crystal & system & theory & remark & result \\
\hline
Si$_{2}$H$_{6}$* dissociation to 2 SiH$_{3}$* on the Si-terminated (112) surface of tetragonal WSi$_{2}$ with 8.0 Cl adatoms per nm² & 1.24 nm² cell & harmonic transition-state theory on RPBE//rev-vdW-DF2 & the layer has a lower arrangement that the search missed; the surface itself rearranges; may include a further rebuilding of the surface; no saddle, and the path may rise further & log10 of the probability of reaction per impinging gas molecule at 300 °C, provided the layer does not block it -27.8 \\
HI* on Rh(111) bearing 2.5 pre-adsorbed N,N′-dimethylacetamidinate (Me-amd) ligands per nm² & 1.57 nm² cell, Me-amd: N,N'-dimethylacetamidinate & RPBE//rev-vdW-DF2 & the same calculation in rev-vdW-DF2 missed its lab check on clean surfaces; an adsorbed state may be short-lived; the clean surface's cell may differ in width & change in E$_{ads}$ with respect to the pristine surface (positive = less strongly bound) 0.41 eV \\